Computed values

Q: What does py-sc-fermi, on r²SCAN's energies with HSE06's band edges give for α-strontium metasilicate?
A: The Fermi level at 700 K, above the valence-band top is 1.83 eV and the log10 of the free holes per cm³ at 700 K is 8.5.

Q: What does py-sc-fermi, on r²SCAN's energies with HSE06's band edges give for chalcopyrite magnesium germanium arsenide?
A: The Fermi level at 700 K, above the valence-band top is 0.64 eV and the log10 of the free holes per cm³ at 700 K is 14.7.

Task: estimate the py-sc-fermi, on r²SCAN's energies with HSE06's band edges result for B2O5SrZn (C2) (remark: or more).
Answer: Fermi level at 700 K, above the valence-band top 2.26 eV

Q: What does py-sc-fermi, on r²SCAN's energies with HSE06's band edges give for B2O6SrTi (R-3)?
A: The Fermi level at 700 K, above the valence-band top is 1.82 eV and the log10 of the free holes per cm³ at 700 K is 8.0.